Calculated properties

rock-salt magnesium oxide, vacant magnesium site (Va_Mg), charge 0, spin 1, about D4h symmetry, nucleus: Mg with 6 O at 2.04 to 2.14 Å, 2.14 Å from the atom with the most spin, mean of 8 alike | hybrid DFT (HSE06) (remark: HSE06, which gave the structure, may spread the hole too far) | e²qQ/h for ²⁵Mg 3.53 MHz | electric field gradient asymmetry parameter 0.55 | spin density integrated over the atom's Voronoi cell -0.005 electrons | s-projected spin magnetization within the atom's PAW sphere -0.001 electrons | spin-up minus spin-down p occupation in the atom's PAW sphere -0.001 electrons | d-projected spin magnetization within the atom's PAW sphere -0.001 electrons
4H-silicon carbide (P6₃mc), vacancy–magnesium defect pair (Va_Si–Mg_Si), 4H polytype, charge +1, spin 3/2, on the quasi-cubic site of Si and the quasi-cubic site of Si, about C1 symmetry, nucleus: Mg with 4 C at 2.10 to 2.49 Å, part of the defect, 3.6 Å from the atom with the most spin | PBEsol on HSE06 geometries (remark: a state with opposed spins is lower; the ground state is unsure) | e²qQ/h for ²⁵Mg -13.2 MHz | spin density integrated over the atom's Voronoi cell 0.046 electrons